crystal & space group & system & theory & remark & result \\
\hline
(110)-oriented L21 TiMn₂Ge surface & - & 8.2 Å slab & SevenNet-l3i5 (machine-learned potential) & - & surface energy 1.7 J/m2 \\
VFe4AlSi2 & R-3m & - & PET-OMat-S (machine-learned potential) & - & formation energy -0.5 eV/atom \\
Sr-Ca-Pt-Al compound Sr₂CaPt₇Al₂ & R3̄m & - & DFT (PBEsol) & - & bulk modulus 135 GPa \\
La₂Pd₃AuP₄ (lanthanum palladium gold phosphide) & C222 & - & DFT (PBEsol) & - & density of states within about 0.4 eV of the Fermi level 0.339 states/eV per atom \\
Ti-Nb compound TiNb₂ & I4/mmm & - & hybrid DFT (HSE06) & - & density of states within about 0.4 eV of the Fermi level 1.302 states/eV per atom \\
HfSnTe₂ (hafnium tin telluride) & P4mm & - & r2SCAN+rVV10 & - & density of states within about 0.4 eV of the Fermi level 0.619 states/eV per atom \\
Sr2Au6Ge3 & P31m & Zn substituting for Au (3-fold site), 1 in 18 & DFT (r2SCAN) & - & lattice constant a 7.855 Å; lattice constant c 4.524 Å; mean distance from the doped site to its 3 nearest neighbours 2.677 Å; change in volume per atom -0.081 % \\
ordered Mg₀.₅Zn₀.₅S₀.₇₅Se₀.₂₅ & R3m & point defect Cu(Zn) (next to 4 S), site fraction 1/8 & DFT (PBEsol) & doubtful: the moment doesn't fit the electron count, so bands are partly filled on this k-mesh & net spin moment of the cell 0.556 μB; largest spin moment on one atom 0.205 μB \\